DFT results

With r2SCAN+rVV10//rev-vdW-DF2, we obtain for adsorbed CH3NH2 on θ-CuAl2(101) with mixed Al/Cu termination (remark: the same calculation in rev-vdW-DF2 missed its lab check on binding energies) a harmonic free energy of adsorption at 10 Pa and 200 °C of 0.00 eV, a harmonic free energy of adsorption at 10 Pa and 300 °C of 0.24 eV and a harmonic free energy of adsorption at 10 Pa and 400 °C of 0.48 eV.

Calculations on EtCpH adsorbed on Al-terminated Ni2Al3(10-11) (EtCpH: 1-ethylcyclopentadiene) with RPBE//rev-vdW-DF2 (remark: the same calculation in rev-vdW-DF2 missed its lab check on binding energies) yield a harmonic free energy of adsorption at 10 Pa and 200 °C of 0.69 eV, a harmonic free energy of adsorption at 10 Pa and 300 °C of 0.99 eV and a harmonic free energy of adsorption at 10 Pa and 400 °C of 1.29 eV.